DFT results

Calculations on double perovskite Sr2MnReO6 with r²SCAN+U yield a states at the Fermi level of 0.17 per eV per atom.